Computed values

formula	case	method	remark	result
initially unpassivated TiN(100) with bromine adsorbed to an areal density of 1.4 atoms/nm²	removal of one surface atom as TiBr(g), surface unit cell of 0.71 nm²	RPBE//r2SCAN+rVV10	not checked against measurements; an upper bound	E_removal (easiest site found, any ligands from the surface) 6.93 eV
amorphous In-Ga-Zn-O (In:Ga:Zn = 1:3:2)	H atom (neighbours Ga at 1.64 Å (which has 4 O), Zn at 2.02 Å (3 O); nearest O at 2.68 and 2.77 Å) at an O vacancy holding one H (charge 0; as H on metal; the missing O was bonded to 2 Ga and 1 Zn; nearest metals Ga at 1.7 Å, Zn at 2.0 Å, Ga at 2.8 Å, Ga at 3.3 Å and Ga at 3.3 Å)	LAK on r2SCAN geometries	not checked against measurements; a learned potential made the glass; it may ionize in a larger cell; this form is never the stable one in HSE06	isotropic part of the ¹H hyperfine tensor 6.9 MHz; smallest-magnitude eigenvalue of the ¹H hyperfine matrix 5.9 MHz; ¹H A-tensor principal value (middle by absolute value) 6.1 MHz; strongest principal hyperfine coupling to the hydrogen-1 nucleus 8.6 MHz